DFT results

compound & space group & system & theory & total magnetic moment per atom [μ_B/atom] \\
\hline
CuS2O7 & P-1 & - & vdW-DF2 & 0.10 \\
NaMnPO5 & P-1 & - & PBEsol+U & 0.00 \\
Cu3MnO4 & Cmmm & - & optB86b-vdW & 0.11 \\
CoPt2Cu3 & Pmmm & - & OFR2 & 0.40 \\
Co7Ge3Si & P-6m2 & - & HSE06 & 0.91 \\
NaLiCuF6 & P-31c & - & WC & 0.11 \\
BaRhF6 & R-3m & - & r²SCAN & 0.12 \\
CrPt6Tl & P4/mmm & - & PBEsol+SOC & 0.28 \\
Mn2Fe3Co3 & R-3m & - & r²SCAN & 2.57 \\
V2Pd3Au3 & Fmmm & - & r²SCAN & 0.66 \\
Li2BaCrO4 & I-42m & spins up-down-up-down & MN15-L & 0.00 \\
ordered Hf2Fe2CuRhAl0.5In1.5 & Fmm2 & -0.5% biaxial strain in the (001) plane & r²SCAN & 0.19 \\